Crystal	Symmetry	Case	Method	Remark	Result
Cu2GeS3TeZn	No. 8	P1 chemical order, 50% hetero-pairs	DFT (PBEsol)	-	E − E(Cm ordering) -0.007 meV atom⁻¹
N	No. 63	-	vdW-DF3-opt1	doubtful	me* 2.47 m0
Au2MoO4	No. 227	-	SevenNet-l3i5 (machine-learned potential)	-	wavenumber of the lowest-lying optical phonon at the Brillouin zone centre (negative if imaginary) -130.5 1/cm
Zn2AlNSe2	Cmc21	-	PBEsol+D3(BJ)	-	volume 17.5 A^3/atom
F6OsSr	No. 148	-	DFT (r2SCAN)	doubtful: the run may have ended in a false, metastable or unconverged electronic or spin state	wavenumber of the lowest-lying optical phonon at the Brillouin zone centre (negative if imaginary) -897.2 1/cm
HfHg2Pd	No. 123	-	DFT (PBEsol)	-	volume 19.0 A^3/atom
Cd3Se5TeZn3	No. 156	ε_biax = +0.8% in the (0001) plane	GLLB-SC	-	mh* (harmonic average over directions) 0.303 m0
MoRuIrO6	P-3m1	at 4 GPa	PBEsol+DMFT	-	maximum dynamically screened moment of a d shell in the paramagnetic state 1.843 Bohr magnetons; largest equal-time local magnetic moment of any d shell 2.177 Bohr magnetons
CrIn2Ir2NiTi2	No. 115	-	DFT-LDA	-	volume 14.5 A^3/atom
SrMgAg2In2	P-3m1	+1% biaxial strain in the (0001) plane	HSE12s	doubtful	elastic strain energy 1.975 meV atom⁻¹
Fe5Sc4Zr	No. 123	-	DFT (PBEsol)	-	formation energy per atom -0.10 eV per atom
Al6As6BiIn2Sb	No. 8	-	PBE0-1/3	-	theoretical minimum direct energy gap 1.829 eV
Ti6MoCo5	Immm	-	SevenNet-0 (machine-learned potential)	-	wavenumber of the lowest-lying optical phonon at the Brillouin zone centre (negative if imaginary) 62.03 1/cm
Co4CuSe8	F-43m	+1% biaxial strain in the (111) plane	DFT (r2SCAN)	-	volume 18.7 A^3/atom
NiNbO3	R-3c	-	v2-sregTM	-	DOS within ~0.2 eV of EF 0.757 states/eV per atom; spin polarisation of the electronic states near the Fermi level -97.47 %; maximum local spin moment 1.115 Bohr magnetons
As2Cu3O8	No. 2	uniaxially strained by -0.75% along [100]	PBEsol+DMFT	not the ground state	maximum dynamically screened moment of a d shell in the paramagnetic state 0.901 Bohr magnetons; largest equal-time local magnetic moment of any d shell 0.959 Bohr magnetons
SrAu3Ni2	P6/mmm	-	vdW-DF-cx	-	volume 18.4 A^3/atom
NiAg2CuIn2	P3m1	-4.5% biaxial strain in the (0001) plane	PBEsol+DMFT	-	theoretical E_gap 0.00 eV
β-N4Si3	-	uniaxially strained by -0.8% along [0001]	DFT (PBEsol)	-	mh* (harmonic average over directions) 1.028 m0; elastic strain energy 1.156 meV atom⁻¹; stress along the uniaxial loading direction (positive for tension) -4.140 GPa
B4Mn	No. 58	uniaxially strained by +2.25% along [100]	DFT (PBEsol)	-	DOS within ~0.2 eV of EF 0.217 states/eV per atom; spin polarisation of the electronic states near the Fermi level -4.88 %; maximum local spin moment 0.521 Bohr magnetons; elastic strain energy 4.969 meV atom⁻¹; stress along the uniaxial loading direction (positive for tension) 10.65 GPa
Ba2H3In3Si3Sr	No. 146	-	DFT (r2SCAN)	-	volume 22.8 A^3/atom
BaBiO6Rh	No. 163	-	PBEsol+DMFT	-	theoretical E_gap 0.00 eV
C4OS5	No. 7	external pressure of 2 GPa	rVV10	-	me* 1.59 m0
Cs2CuF4	No. 139	-	hybrid DFT (HSE06)	doubtful	theoretical E_gap 3.12 eV
double perovskite Ba2CdO6W	-	external pressure of 12 GPa	DFT (PBEsol)	-	mean clamped-ion dielectric constant 4.893; isotropically averaged refractive index n(λ → ∞) 2.212; birefringence n∥ − n⊥ relative to the optic axis 0.000
Co6FePd	No. 65	-	PET-OMat-S (machine-learned potential)	-	bulk elastic modulus 171 GPa
CdGa2MgNi4	No. 65	-	vdW-DF2	without LO-TO splitting	highest-frequency Γ mode without LO–TO splitting 283 1/cm
AlCu2InS2Se2	No. 1	external pressure of 1.5 GPa	rSCAN	-	theoretical E_gap 1.00 eV
Rb2NaSbO4	I-4	-	DFT-LDA	doubtful: it includes the strain energy of another functional's geometry	formation energy per atom -1.78 eV per atom
AlCoMnRh	No. 215	-	DFT (r2SCAN)	-	net magnetization 1.21 Bohr magnetons per atom
HfS4Se6Sn4	No. 156	ε_biax = -1% in the (0001) plane	GW (G0W0@PBE)	-	strong optical absorption onset E_onset at 10 μm⁻¹ 2.458 eV; reflectance R at λ = 589 nm 29.45 %; index of refraction n for 589 nm light 3.368; optical extinction coefficient at a wavelength of 589 nm 0.126; index of refraction n for 193 nm light 2.604; optical extinction coefficient at a wavelength of 193 nm 2.408
BiCu2LaO4	No. 164	constrained to the LaYCu2O4 lattice	DFT (r2SCAN)	-	bulk elastic modulus 137 GPa